{"compound": "MnVAs2Br2", "space_group": "Pm, No. 6", "method": "MS2", "largest local spin magnetic moment μ_spin [μ_B]": 3.243}